Calculated properties

K2CoO2 [P21/c] by r2SCAN => volume 18.8 Å³ per atom
MnHf15O32 [P1] by r2SCAN => volume 11.1 Å³ per atom